First-principles data

Hf<sub>2</sub>Sn<sub>3</sub>S<sub>10</sub> in P-3m1 by r²SCAN+D3(BJ) -> a 3.647 Å, unit-cell edge length c 29.62 Å, density ρ 5.031 g/cm^3, avg. NN distance r<sub>NN</sub> 2.557 Å, shortest Sn nearest-neighbour distance 2.566 Å, distance from tin to the furthest atom in its first coordination sphere 2.566 Å
Li<sub>2</sub>GaScO<sub>4</sub> in I-4 by HSE -> volume per atom 11.6 Å³ per atom
PdSnTe<sub>2</sub> in R-3m by HSE -> volume per atom 25.1 Å³ per atom
RaInO6I in P312 by MGGAC -> average electron effective mass 0.48 m₀
InGa<sub>5</sub>N<sub>6</sub> in P3m1 by HSE -> volume per atom 12.0 Å³ per atom
Eu<sub>2</sub>PdCuP<sub>2</sub> in P-6m2 by PBEsol+SOC -> net spin moment 2.24 μB/atom
PtNiAgAl<sub>3</sub> in P4mm by r²SCAN -> DOS within ~0.2 eV of E<sub>F</sub> 0.278 states/eV per atom
Cu<sub>2</sub>ZnGeSe<sub>2</sub>STe in P1 by WC (remark: doubtful: it includes the strain energy of another functional's geometry) -> formation enthalpy -0.31 eV/atom
InGa3Te2Se2 in R3m, +1% biaxial strain in the (0001) plane by r²SCAN+D4 -> energy difference ΔE with respect to the unstrained lattice 1.641 meV atom⁻¹, mean in-plane stress (negative in compression) 0.899 GPa
La2Ni3Ge in P-6m2, +1% biaxial strain in the (0001) plane by r²SCAN -> volume per atom 20.3 Å³ per atom
Nb<sub>5</sub>Fe in P4/mmm, (001)-plane biaxial strain: +0.8% by MEAM (force field) (remark: without LO-TO splitting) -> ω<sub>max</sub>(Γ) 214 cm-1
Mg<sub>4</sub>IrCu in I422, P = 7.5 GPa by r²SCAN -> a 6.150 Å, unit-cell edge length c 5.235 Å, density ρ 5.920 g/cm^3, avg. NN distance r<sub>NN</sub> 2.624 Å, shortest Mg nearest-neighbour distance 2.628 Å, distance from magnesium to the furthest atom in its first coordination sphere 3.364 Å
K<sub>2</sub>ZrH<sub>6</sub> in P-62m by MS2 -> average electron effective mass 1.52 m₀
Cs<sub>2</sub>AgAuTe<sub>2</sub> in P-6m2 by N12 -> single-crystal elastic constant C44 10.11 GPa, Voigt-Reuss-Hill Poisson ratio ν<sub>VRH</sub> 0.265, polycrystalline longitudinal elastic wave velocity v<sub>l</sub> 2.658 km/s, shear sound speed (polycrystalline) 1.502 km/s, Debye temperature (elastic) 149.2 K
CaNiC2 in Amm2 by MACE-MPA-0 (machine-learned potential) -> formation enthalpy -0.18 eV/atom
MgRu<sub>2</sub>ZnGa<sub>2</sub> in P-3m1 by PET-MAD-S 1.6 (machine-learned potential) -> volume per atom 14.2 Å³ per atom